Computed values

Si, substitutional platinum dopant complexed with a substitutional arsenic dopant, charge -1, spin 1, about C3v symmetry, nucleus: As with 3 Si at 2.37 Å and 1 Pt at 2.42 Å, part of the defect, 2.42 Å from the atom with the most spin by r2SCAN on HSE06 geometries (remark: the ground state is unsure; sensitive to the k-mesh; the isotropic part lacks core polarization; in a test radical the isotropic part was over 25% off the all-electron value) -> isotropic ⁷⁵As hyperfine coupling a -38.9 MHz, axial ⁷⁵As hyperfine coupling b (A∥ = a + 2b) -1.64 MHz
zinc-blende GaAs (F-43m), N on As's site next to a vacancy of Ga, charge -2, spin 1/2, about C1 symmetry, nucleus: As with 3 Ga at 2.44 to 2.47 Å, with the most spin by r2SCAN on HSE06 geometries (remark: the isotropic part lacks core polarization; in a test radical the isotropic part was over 25% off the all-electron value) -> isotropic ⁷⁵As hyperfine coupling a 387 MHz, axial ⁷⁵As hyperfine coupling b (A∥ = a + 2b) 94.8 MHz
α-quartz SiO2 (P3_221), germanium-for-silicon substitution complexed with an arsenic-for-silicon substitution, charge 0, spin 1/2, about C1 symmetry, nucleus: As with 4 O at 1.73 to 1.86 Å, part of the defect and with the most spin by PBEsol on HSE06 geometries (remark: this charge is never the stable one; the isotropic part lacks core polarization; in a test radical the isotropic part was over 25% off the all-electron value) -> isotropic ⁷⁵As hyperfine coupling a 3742 MHz, axial ⁷⁵As hyperfine coupling b (A∥ = a + 2b) 61.6 MHz
4H-SiC (P6_3mc), nitrogen-for-carbon substitution complexed with an arsenic-for-silicon substitution, 4H polytype, charge +1, spin 1/2, on the hexagonal site of C and the quasi-cubic site of Si, about Cs symmetry, nucleus: As with 3 C at 1.92 Å, part of the defect and with the most spin by r2SCAN on HSE06 geometries (remark: the isotropic part lacks core polarization; in a test radical the isotropic part was over 25% off the all-electron value) -> isotropic ⁷⁵As hyperfine coupling a 1892 MHz, axial ⁷⁵As hyperfine coupling b (A∥ = a + 2b) 152 MHz